First-principles data

r2SCAN+rVV10 run on slab model of the tetragonal Hf0.5Zr0.5O2 (110) surface (P42/nmc, free-standing, 8 cation layers), Miller indices referred to a 3.6 × 3.6 × 5.2 Å cell, alternating Hf and Zr planes, 2 O each replaced by 2 F per surface per 26 Å² cell (remark: not checked against measurements) finished: relative energy of the parent bulk polymorph, referenced to bulk monoclinic P21/c = 94.9 meV per cation
one-shot HSE06 on r2SCAN+rVV10 orbitals and geometries run on a free-standing (111) film of 5 cation layers cut from polar orthorhombic (Pca21) ZrO2, polar axis c, with 2 × (OH⁻ added on the positive face and H⁺ added on the negative face) per 46 Å² cell (remark: not checked against measurements) finished: relative energy of the parent bulk polymorph, referenced to bulk monoclinic P21/c = 62.4 meV per cation
r2SCAN+rVV10 run on slab model of the tetragonal HfO2 (001) surface (P42/nmc, free-standing, 4 cation layers), H2O adsorbed on both surfaces at 2 per 25 Å² each, indexed to lattice parameters 3.6, 3.6 and 5.2 Å (remark: not checked against measurements) finished: relative energy of the parent bulk polymorph, referenced to bulk monoclinic P21/c = 127.8 meV per cation